- La-doped polar orthorhombic ZrO2 (Pca2₁) with La on 12.5% of cation sites, compensating vacancies on 3.12% of O sites, and the dopants filling adjacent cation planes normal to b in turn, 0 GPa, relaxed Zr28La4O62 supercell, single domain, 1-axis on the long axis, 3-axis on the polarization vector as defined from cubic fluorite: r²SCAN+rVV10 (remark: linear only in small strains; functionals disagree widely) e33^clamped-ion 0.50 C/m², ionic contribution to the piezoelectric coefficient e33 -1.93 C/m²
- amorphous In-Ga-Zn oxide (In:Ga:Zn = 2:2:1), O atom (bonded to 2 In and 2 Zn; 3.61 Å from the defect) at interstitial H (charge -1; as a hydroxyl; nearest metals Zn at 2.5 Å, Ga at 2.5 Å, In at 2.8 Å, Zn at 2.8 Å and In at 3.0 Å): HSE06 on r²SCAN geometries (remark: such values missed their lab check; a learned potential made the glass; metals trap two of the electrons, and in HSE06 such forms are almost never as stable as charge +1) ¹⁷O quadrupole coupling C_Q (eQV_zz/h) 1.98 MHz
- adsorbed AlCl2I on Al/Ir-terminated IrAl(110): RPBE//rev-vdW-DF2 (remark: the same calculation in rev-vdW-DF2 missed its lab check) adsorption energy ΔE_ads (exothermic negative) -1.57 eV, E_form using solid Al and HCl, HI and H2 gases as references -4.38 eV
- gas-phase protolysis Ir(acac)(CO)2 + HCl → IrCl(CO)2 + Hacac, Hacac: acetylacetone (enol), acac: acetylacetonate: r²SCAN-D4//ωB97X-D3(BJ) (remark: the same calculation in ωB97M-V missed its lab check on transition metals' reaction enthalpies) molar reaction enthalpy ΔrH at T = 298 K 81.4 kJ mol⁻¹
- amorphous Hf0.5Zr0.5O2 on amorphous SiO2, Si atom (bonded to 4 O at 1.58 to 1.64 Å; 5.3 Å into the amorphous SiO2 from the interface) in a stack: HSE06 ΔSCF (remark: atoms' shifts narrowly missed their lab check; one small model of the interface; the frozen core made Si's shifts 12% too large in test molecules) Si 2p binding energy shift relative to the average inside the amorphous SiO2 0.00 eV
- Si32C16O48H32 supercell representing OSG (SiCOH) with one CH2 bridge per three oxygen bridges, one NH3 molecule, diffusion bottleneck in a single cell, its center 0.84 Å from the closest atom of the guest-free glass, closest contact d(H···H) = 1.97 Å: rev-vdW-DF2 on r²SCAN+rVV10 geometries (remark: not checked against measurements; the glass is a bond-switching model; what the saddle joins is unconfirmed; a lower path may be missing; the top is approximate, as no saddle converged) permeation energy barrier ΔE_perm (top of the easiest pathway through the glass, with the free gas as zero) 0.77 eV, overall diffusion barrier along the optimal minimum-energy path (MEP) through the glass, referenced to the lowest-energy site 1.25 eV
- oxygen-doped InP (F-43m) with a dopant concentration of 7.3×10²⁰ atoms/cm³ (3.7% of the phosphorus replaced), ordered doping with neutral centers, lattice parameters constrained to undoped r2SCAN+rVV10 values, excluding spin-orbit coupling: LAK on r²SCAN geometries (remark: not checked against measurements; its carriers are neither clearly free nor bound; the conduction band edge is ill-defined) doping-induced energy shift of the bottom level of the split CB edge manifold -1.208 eV, spectral weight carried by the lowest level arising from the conduction-band-edge splitting 31 %, shift of the second-lowest split CBM level upon doping 0.285 eV, spectral weight of the first excited sublevel of the split conduction band minimum (CBM) 64 %
- amorphous Si3N4 with 4.3×10¹⁴ cm⁻² NH2 and 4.3×10¹⁴ cm⁻² NH, reaction N-H* + SiH4 → N-SiH3* + H2, 1.16 nm² periodic slab, gas held at 10 Pa: transition-state theory on optB88-vdW//r²SCAN+rVV10 (remark: r2SCAN+rVV10 missed its lab check on sticking probabilities; its edge-sharing tetrahedra may be unusually reactive; one patch of a glass that a learned potential made; the saddle may be that of another motion; the slab has a lower form) Arrhenius Ea of the reaction from the adsorbed state at 250 °C 1.48 eV, log10 of the surface reaction rate constant relative to the adsorbed state, k in s⁻¹, T = 250 °C -3.3, log10(k_rev/s⁻¹) at 250 °C -9.2, log10 of the reactive sticking coefficient at 250 °C -14.9
- hydroxylated monoclinic ZrO2(-111) surface (4.5 bridging OH/nm²), surface Zr atom (bonded to 6 O, and to N of the adsorbate; 1.5 Å below the adsorbate-free surface's top heavy atom; one of 2 alike) beside the adsorbed product of the step O-H* + Hf(NMe2)4 → O-Hf(NMe2)3* + HNMe2, adsorbed at an areal density of 0.75/nm²: HSE06 ΔSCF on r²SCAN+rVV10 geometries (remark: its lab check passed, but had no case like this; its calibration, in a metal, may not carry over; the product may have lower forms; less sure for a transition metal in a compound) EB(Zr 3d5/2) (adsorbate-free surface E_vac = 0, calibrated to one experimental line) 186.07 eV
- one chromium atom on an unsupported 1H-MoS2 monolayer with two neighbouring sulfur vacancies on the upper side, adsorbed from above, 79-atom sheet supercell: HSE06+rVV10 on r²SCAN+rVV10 geometries E_HOMO − E_vac (atom side) -5.77 eV, energy of the lowest unoccupied state referenced to the atom-side vacuum level -4.61 eV
- fluorosilicate glass (SiOF) with 7% F (modelled as Si36F8O68), reaction Si-O + HCl → Si-Cl + H-O of one molecule with one Si-O bond, at one 1.63 Å bond picked for a low transition state, with the attacked Si bonded to 4 O, and the leaving O to 2 Si at an angle of 132° to the bond: PBE0-D3(BJ) on r²SCAN+rVV10 geometries (remark: barely checked against measurements; the glass is a bond-switching model; probably about 0.2 eV too low, to judge by coupled cluster on molecules; the highest of 2 saddles) reaction barrier measured from the free molecule and the empty glass 0.88 eV, E_act with respect to the molecule's most favorable state next to the bond 1.33 eV
- bare (0001) face of ruthenium, tetraisopropoxohafnium adsorbed on a full inhibitor layer of butanethiol (bound by BuSH → C4H9S* + ½ H2; 5.7 per nm²), less one molecule per cell,, in-plane cell area 1.57 nm²: transition-state theory on optB88-vdW//r²SCAN+rVV10 (remark: not checked against measurements; with estimated vibrations) Arrhenius desorption activation energy of the intact molecule at 250 °C 1.26 eV, 150 °C rate constant for desorption as the intact molecule, as log10(k/s⁻¹) 4.8, 250 °C rate constant for desorption as the intact molecule, as log10(k/s⁻¹) 7.7, 350 °C rate constant for desorption as the intact molecule, as log10(k/s⁻¹) 9.6
- the reaction SiH2Cl2* → SiHCl2* + H* on Si/Ti-terminated Ti5Si3(0001): harmonic transition-state theory on RPBE//rev-vdW-DF2 (remark: the program warned about an electronic state; its magnetic state may differ from rev-vdW-DF2's; the saddle has no imaginary mode on a rigid slab; it probably has a faster way to split) log10 of the site-normalized backward rate constant in s⁻¹ at unit coverages, 300 °C 0.4
- gaseous NbF5(NH3): PBE0-D3(BJ) dipole moment 4.66 D, energy of the highest-lying occupied molecular orbital -10.76 eV, calculated HOMO–LUMO gap 8.29 eV, ZPVE 132.0 kJ mol⁻¹, absolute entropy at 298 K (standard state) 392 J/(mol K), ω of the strongest IR band (harmonic) 698 cm-1
- system of two uncharged Rh atoms in free space, b = 0 trajectory on the lowest electronic state found, as a function of relative translational energy: scalar-relativistic MP2 (remark: not checked against measurements; less sure, as one determinant describes the pair poorly) distance of closest approach r0 at E = 1000 eV 0.693 Å
- monoclinic P21/c Hf0.5Zr0.5O2 with 6.25% cation-site Ca doping and 3.12% of O sites vacant for charge compensation, +2% biaxial strain relative to the polar phase's (001) plane, lowest-energy orientation for this phase, one Hf15Zr15Ca2O62 SQS cell: r²SCAN+rVV10 calculated density 7.577 g cm⁻³, ω_eff of the polar phonons 343 cm-1
- gas-phase dissociative electron attachment e⁻ + YH(NHMe)2 → Y(NHMe)2 + H⁻: r²SCAN-D4//ωB97X-D3(BJ) (remark: not checked against measurements) 0 K thermochemical limit for the reaction 2.27 eV
- α-quartz SiO2 (P3221), complex of an O vacancy and a C substitutional on Si, charge -1, spin 1/2, about C1 symmetry, nucleus: Si with 3 O at 1.61 to 1.65 Å and 1 C at 1.87 Å, 1.87 Å from the atom with the most spin: r²SCAN on HSE06 geometries ∫(ρ↑ − ρ↓) dV over the atom's Voronoi cell 0.041 electrons
- reaction Ni(iPr-amd)2* → Ni(CH3CH(CH2)NC(CH3)NCH(CH3)CH3)(iPr-amd)* + H* on Al/Ni-terminated NiAl(110) precovered with 0.6 iPr-amd per nm², 1.64 nm² cell, iPr-amd: N,N'-diisopropylacetamidinate: optB88-vdW//rev-vdW-DF2 (remark: the same calculation in rev-vdW-DF2 missed its lab check on clean surfaces' barriers; the clean surface was searched harder than the layer) ΔETS relative to the clean surface (gas-phase reference for both) 0.30 eV
- Σ67 (337)[1-10] symmetric tilt grain boundary in diamond-cubic Si: r2SCAN (remark: not checked against measurements; a lower structure may exist; may depend on the cell's size) interfacial work of separation 2.56 J/m²
- TiN(001)/amorphous Al2O3/TiN(001) with an excess of 5.2 O atoms nm⁻², Al atom (bonded to 4 O at 1.72 to 1.92 Å; 2.7 Å from the defect's centre; 5.3 Å into the amorphous Al2O3 from the electrode's outer plane) at an O vacancy (3.8 Å into the amorphous Al2O3 from the electrode's outer plane) in a stack: r²SCAN ΔSCF (remark: atoms' shifts narrowly missed their lab check; one small model of the interface; the stack has a lower, rebuilt form; the oxide's binding energies are probably too high) Al 2p binding energy relative to the Fermi level, calibrated to one measured line 75.22 eV
- the aqueous cleavage of the Si-Si bond of SiF-Si under the dimer of a nine-atom cage cut from Si(100) and capped with H (a cluster model of silicon) by HF2⁻, 3 further explicit waters, etchant at 1 mol/L, associative path: r²SCAN-D4/SMD//B3LYP-D4 (remark: this method missed its lab check; the change with temperature is unreliable; rough, as its top isn't a saddle; B3LYP-D4 and ωB97M-V disagree, so the saddle may be misplaced) log10 of the reaction rate per bond in 1/s from the Eyring equation at 80 °C with 1 M etchant 1.1
- NbN (P-6m2), vacancy-assisted Co migration, substitutional on the Nb site, paired with V_Nb: r2SCAN (remark: not checked against measurements; activation energies built on it missed their lab check) migration barrier within the (001) plane 2.37 eV, upper bound on the 3D migration barrier 3.65 eV, highest transition-state energy among the impurity hops, referenced to the ground-state impurity–vacancy complex 1.25 eV
- low-density amorphous InGaZnO4 (5.53 g/cm³), In atom (bonded to 5 O; 3.88 Å from the defect) at an O vacancy holding one H (charge +1; as H on metal; the missing O was bonded to 1 In, 1 Ga and 1 Zn; nearest metals Ga at 1.7 Å, Zn at 2.0 Å, In at 2.3 Å, Ga at 2.8 Å and Ga at 3.3 Å): r2SCAN (remark: not checked against measurements; a learned potential made the glass; includes a lasting rearrangement of the glass; without the cell's charged background, about 0.2 eV higher per unit of positive charge; with the core hole its sign may differ) initial-state chemical shift of the In 1s binding energy from its mean in the defect-free film 0.09 eV, initial-state In 1s core-level binding energy shift relative to the same atom in the defect-free structure 0.20 eV